crystal  case  method  remark  lattice thermal conductivity at 300 K (free paths limited by boundaries to 20 nm) [W/(m K)]  lattice thermal conductivity at 300 K (free paths limited by boundaries to 100 nm) [W/(m K)]  lattice thermal conductivity at 300 K (free paths limited by boundaries to 1000 nm) [W/(m K)]
beta-carborundum  Ni_C center, neutral, 1e20 defects/cm³  HSE06 (partly with r2SCAN force constants) + T-matrix and Boltzmann transport  the same calculation in r2SCAN missed its lab check; may not be converged in the phonon mesh; from a small supercell, whose images affect the defect strongly  26.6  50.2  70.2